Computed values

MACE-MPA-0 (machine-learned potential) gives SnGe in Imm2 a formation enthalpy of 0.06 eV per atom.

DFT (PBEsol) predicts that Ba3ZrPb2O9 in P-3m1 has a formation enthalpy of -2.31 eV per atom.